monoclinic HfO2, lanthanum-niobium pair (La_Hf–Nb_Hf), charge -1, spin 1/2, about C1 symmetry, nucleus: Hf with 7 O at 2.04 to 2.25 Å, 3.51 Å from the atom with the most spin by r²SCAN on HSE06 geometries -> net spin on the atom (in its Voronoi cell) 0.002 electrons